Calculated properties

## amorphous In-Ga-Zn oxide (In:Ga:Zn = 10:1:1), In atom (bonded to 5 O; 3.63 Å from the defect) at an O vacancy (charge 0; the missing O was bonded to 3 In; nearest metals In at 1.8 Å, In at 2.3 Å, In at 2.3 Å, In at 3.1 Å and In at 3.6 Å)
r²SCAN results
remark: such values missed their lab check, which had only other elements; a learned potential made the glass; it may ionize in a larger cell
quadrupole coupling C_Q of ¹¹⁵In: -125 MHz
field-gradient asymmetry η: 0.37

## one molecule of H$_2$ on a suspended monolayer h-BN membrane lacking one nitrogen atom and the three atoms bonded to it (all 6 pore-rim atoms replaced by oxygen)
transition-state theory on HSE06-D3(BJ) on r²SCAN+rVV10 geometries results
remark: not checked against measurements; rough, by a factor of ten or more; no tunnelling
log10 of the rate of crossing the barrier through the sheet in s⁻¹ (per opening, from the gas at 1 bar, 25 °C): 2.0
log10 of the rate of crossing the barrier through the sheet in s⁻¹ (per opening, from the gas at 1 bar, 400 °C): 5.2

## antipolar ZrO$_2$ (orthorhombic, Pbca, No. 61) with cation-site occupancies of 6.25% Al and 6.25% Y and a compensating O-site vacancy fraction of 3.12%, stress-free, one quasi-random Zr28Al2Y2O62 cell
HSE06 on r²SCAN+rVV10 geometries results
remark: not checked against measurements; a more distorted form of the stress-free polar phase is lower
highest filled level relative to the polar Pca21 phase's (aligned at the anions): -0.08 eV
lowest empty level relative to the polar Pca21 phase's (aligned at the anions): 0.34 eV

## amorphous In-Ga-Zn oxide (In:Ga:Zn = 2:1:1), O atom (bonded to 1 In, 1 Ga and 1 Zn at 1.82 to 2.15 Å), defect-free, quenched sample 1
r²SCAN with semicore states results
remark: such values missed their lab check; a learned potential made the glass
quadrupole coupling C_Q of ¹⁷O: 3.76 MHz

## hydroxylated α-cristobalite SiO$_2$(101) with 4.9 single silanols per nm², reaction O-Si(OEt)3* → O-Si(OH)(OEt)2* + CH2=CH2 (alkene elimination; following O-H* + Si(OEt)4 → O-Si(OEt)3* + EtOH; the grafted Si is bonded to one O of the surface), 1.63 nm² cell
transition-state theory on ωB97M-V//r²SCAN+rVV10 results
remark: not checked against measurements
log10 of the rate constant of crossing the barrier in s⁻¹ (100 °C): -17.5
log10 of the rate constant of crossing the barrier in s⁻¹ (200 °C): -11.1
log10 of the rate constant of crossing the barrier in s⁻¹ (300 °C): -6.9
log10 of the rate constant of crossing the barrier in s⁻¹ (400 °C): -4.0

## isolated system of one neutral iron atom and one neutral cesium atom, lowest electronic state found, relative to the separate atoms
scalar-relativistic CCSD(T) results
remark: not checked against measurements; less sure, as one determinant describes the pair poorly
interaction energy (1.8 Å apart): 5.892 eV

## alpha-quartz GeO2 (P3121), interstitial W
r²SCAN results
Bader charge of the W atom (defect charge +4): 3.02 e
Bader charge of the W atom (defect charge +2): 3.05 e

## hydroxylated monoclinic HfO2(001), with 7.6 bridging OH per nm², reaction O-H* + GaMe3 → O-GaMe2* + CH4 (first ligand exchange), 1.06 nm² cell
RPBE//r²SCAN+rVV10 results
remark: r2SCAN+rVV10 missed its lab check on barriers
activation barrier (from the adsorbed state): 0.52 eV
transition-state energy (relative to the separated reactants): 0.77 eV
reverse barrier (from the adsorbed products): 1.14 eV
overall barrier (largest rise from any state to a later one, desorption included): 0.77 eV

## an intermediate of the gas-phase ligand exchange B(CH3)3 + BH3 → BH(CH3)2 + BH2CH3, singlet, with both the old and the new bonds
ωB97X-D3(BJ) results
B-C distance (bond that the reaction breaks): 1.81 Å
B-C Mayer bond order (bond that the reaction breaks): 0.58
B-H distance (bond that the reaction breaks): 1.29 Å
B-H Mayer bond order (bond that the reaction breaks): 0.50
B-H distance (bond that the reaction forms): 1.34 Å
B-H Mayer bond order (bond that the reaction forms): 0.44

## the reactant complex of the gas-phase ligand exchange WCl6 + AlH3 → WHCl5 + AlH2Cl, singlet
PBE0-D3(BJ)//ωB97X-D3(BJ) results
remark: not checked against measurements
enthalpy at 298 K relative to the separated reactants: -35.9 kJ/mol

## Co(CO)$_3$(NO) adsorbed on silicon (100)-(2×1) terminated with one H per dimer atom, coverage 0.85 per nm², intact
rev-vdW-DF2//r²SCAN+rVV10 results
remark: not checked against measurements; at best metastable, as a reacted form is lower in r2SCAN+rVV10
adsorption energy (negative if bound): -0.28 eV

## Hf (P6$_3$/mmc), Cu hopping between interstitial positions
PBEsol on r²SCAN geometries results
remark: the same calculation in r2SCAN missed its lab check; a lower path may be missing
energy of the highest saddle above the substitutional guest: 2.07 eV

## the Σ11 (77-1)/(-5-57)[1-10] asymmetric tilt grain boundary in diamond-cubic Ge
r²SCAN results
remark: from thin grains and few k-points, so it can be tenths of an eV off; a lower structure may exist; may depend on the cell's size
highest occupied level relative to the bulk valence band maximum: -0.17 eV
lowest empty level relative to the bulk conduction band minimum: -0.11 eV

## Ru(acac)3 adsorbed on Ru(0001) precovered with 1.3 acac per nm², 1.59 nm² cell, acac: acetylacetonate
optB88-vdW//rev-vdW-DF2 results
remark: the same calculation in rev-vdW-DF2 missed its lab check on clean surfaces
adsorption energy (negative if bound): -2.41 eV
change in adsorption energy from the clean surface (positive if weaker): 0.67 eV

## amorphous Si$_3$N$_4$ with surface densities of 4.3 NH$_2$ and 4.3 NH per nm², reaction N-H* + HfCp(NMe2)3 → N-Hf(C5H5)(NMe2)2* + HNMe2 (HfCp(NMe2)3 = (cyclopentadienyl)tris(dimethylamido)hafnium) at a full inhibitor layer of butylamine (bound by BuNH2 → C4H11N*; 1.7 per nm²), less one molecule per cell,, 1.16 nm² cell, gas at 10 Pa
transition-state theory on r²SCAN+rVV10 results
remark: not checked against measurements; a spectator ligand has slipped on or left its metal; its edge-sharing tetrahedra may be unusually reactive; one patch of a glass that a learned potential made; the slab has a lower form; with estimated vibrations
log10 of the net rate per site in s⁻¹, ignoring competing reactions (150 °C): -2.9
log10 of the net rate per site in s⁻¹, ignoring competing reactions (250 °C): -3.3
log10 of the net rate per site in s⁻¹, ignoring competing reactions (350 °C): -3.5

## Ni2HfGa (Fm-3m), r2SCAN structure
r²SCAN + spin-orbit coupling + Boltzmann transport with a constant mean free path results
remark: the same calculation in r2SCAN missed its lab check; the mean Hall coefficient's sign depends on the scattering that is assumed
ordinary weak-field Hall coefficient at 295 K (negative if electron-like): -0.209 ×10⁻¹⁰ m³/C

## the reaction 3 Ir(Me-amd)(CO)2(g) + 5 SiH4(g) → Ir3Si5(s) + 3 CH3CHNCH3(g) + 3 HCN(g) + 6 CO(g) + 23/2 H2(g), Me-amd: N,N'-dimethylacetamidinate
RPBE//rev-vdW-DF2 results
remark: this method missed its lab check, putting depositions too far uphill
electronic reaction energy: 3.43 eV
reaction free energy with each gas at 1 bar (200 °C): -7.22 eV
reaction free energy with each gas at 1 bar (300 °C): -9.15 eV
reaction free energy with each gas at 1 bar (400 °C): -11.10 eV

## Zr(Hf) substitutional point defect at the 180° domain wall with (010) wall plane in FE orthorhombic Pca2_1 Hf$_{0.5}$Zr$_{0.5}$O$_2$, with the tetragonal pattern kept and the polar layers in register, cations ordered in planes that alternate along c, at -2% biaxial strain across the polar axis, charge 0, defect at (0, 0, 0) of the non-polar parent's cell, one defect per 53 Å² of wall, wall moving with oxygen staying in its cation tetrahedron
r²SCAN on r²SCAN+rVV10 geometries results
remark: not checked against measurements; corrected for a drift in the clean cell's energy
barrier for the wall to step through the defect (easier direction): 0.077 eV
barrier for the wall to step through the defect (harder direction): 0.126 eV
highest overall climb for the wall to pass the defect (easier direction): 0.150 eV
highest overall climb for the wall to pass the defect (harder direction): 0.155 eV

## TiN(100) surface, no adsorbates or surface termination groups, reaction Ru(dmbd)(CO)3 → Ru(dmbd)(CO)2* + CO* (dissociative adsorption; dmbd = 2,3-dimethylbutadiene), 1.16 nm² cell
RPBE//r²SCAN+rVV10 results
remark: r2SCAN+rVV10 missed its lab check on barriers
activation barrier (from the adsorbed state): 0.61 eV
transition-state energy (relative to the separated reactants): 1.27 eV
overall barrier (largest rise from any state to a later one): 1.27 eV

## zinc-blende InP (F-43m), interstitial Li, charge +1, no free-carrier scattering, 1e20 defects/cm³
PBEsol (partly with r²SCAN force constants) + T-matrix and Boltzmann transport results
remark: the same calculation in r2SCAN missed its lab check on dopants that give free carriers; the defect's scattering is probably a little low
lattice thermal conductivity at 200 K: 53.1 W/(m K)
lattice thermal conductivity at 400 K: 25.2 W/(m K)
lattice thermal conductivity at 600 K: 15.4 W/(m K)

## Ag single atom + V_S(top) + V_S(bottom), nearest pair, in free-standing 1T-SnS$_2$ monolayer, at the transition state for passing through
r²SCAN+rVV10 results
distance from the sheet's mid-plane: 0.45 Å
Bader charge of Ag: 0.08 e
Hirshfeld moment of Ag: 0.00 μB
net spin moment: 1 μB
shortest Ag-S distance: 2.53 Å
shortest Ag-Sn distance: 2.59 Å

## Sr$_2$Pt$_2$Cd (Immm), r2SCAN structure, axes a < b < c
HSE results
ballistic conductance per area (across the (111) plane): 0.501 ×10¹⁵ S/m²

## non-crystalline Ga-Zn oxide of metal composition Ga:Zn = 5:1, Ga atom (neighbours O at 1.90, 1.95, 1.96, 2.00, 2.02 and 2.05 Å; nearest metal Ga at 2.78 Å; 4.7 Å from the defect) at an O vacancy holding one H (charge 0; as H on metal; the missing O was bonded to 3 Ga; nearest metals Ga at 1.6 Å, Ga at 1.8 Å, Ga at 2.3 Å, Ga at 3.4 Å and Ga at 3.5 Å)
r²SCAN results
remark: a learned potential made the glass; this form is never the stable one in HSE06
net s spin on the atom (in its PAW sphere): 0.004 electrons
net p spin on the atom (in its PAW sphere): 0.003 electrons
net d spin on the atom (in its PAW sphere): 0.001 electrons

## amorphous Al$_2$O$_3$ surface with an OH density of 7.2 nm⁻², reaction Ru(tmm)(CO)3 → Ru(tmm)(CO)2* + CO (Ru(tmm)(CO)3 = tricarbonyl(trimethylenemethane)ruthenium), 1.11 nm² cell
ωB97M-V//r²SCAN+rVV10 results
remark: not checked against measurements; one patch of a glass that a learned potential made; the slab has a lower form
reaction energy (from the separated reactants to the adsorbed products): 0.03 eV
reaction energy (from the separated reactants to the separated products): 0.33 eV
desorption energy of the gaseous product: 0.30 eV